Calculated properties

In-Zn-O in the amorphous phase (In:Zn at. ratio 1:3), O atom (neighbours Zn at 2.03 Å (which has 4 O), In at 2.11 Å (5 O), Zn at 2.12 Å (4 O), Zn at 2.18 Å (5 O); 2.48 Å from the defect) at interstitial H (charge 0; as H on metal; nearest metals Zn at 1.9 Å, Zn at 2.2 Å, Zn at 2.7 Å, Zn at 2.7 Å and Zn at 2.9 Å); r2SCAN (remark: a learned potential made the glass; this form is never the stable one in HSE06); one-third of the trace of the ¹⁷O hyperfine tensor: -23.7 MHz; principal ¹⁷O HFCC (smallest in magnitude): -11.5 MHz; intermediate-magnitude principal component of the oxygen-17 hyperfine interaction: -11.8 MHz; principal value of A(¹⁷O) with the largest magnitude: -47.8 MHz